First-principles data

Al on Y's site in cubic Y2O3 [Ia-3] (charge -1, C1 but nearly C2 symmetry) was studied in r²SCAN, where its interatomic distance d_Al–O from the defect Al, averaged over 4 adjacent O atoms equals 1.860 Å and its net integrated spin magnetization equals 1 μ_B.